According to BLYP, an iodine-for-tellurium substitution (I_Te) (site 1 of 2) in Cd7S2Se3Te2 (space group Cm) (sublattice concentration 1/6) (remark: doubtful: it includes the strain energy of another functional's geometry) has a substitution energy of 0.0 eV.
At the r2SCAN+SOC level, W substituting for Ta (site 3 of 3) in ZrTa5Al2C4 (space group P-3m1) (1 in 20) (remark: doubtful: it includes the strain energy of another functional's geometry) shows a substitution energy of 2.0 eV.
According to optPBE-vdW, a nitrogen-for-arsenic substitution (N_As) in chalcopyrite CdGeAs2 (sublattice concentration 1/16) (remark: doubtful: it includes the strain energy of another functional's geometry) has a substitution energy of 1.1 eV.
According to r²SCAN, Pb substituting for Ca (site 1 of 3) in Ca5Y3S8 (space group R-3m) (1 in 10) has a substitution energy of 4.2 eV.